DFT results

Al2InN3 in No. 164, (0001) biaxial strain, ε = -2%
functional: DFT-LDA
computed band gap: 2.16 eV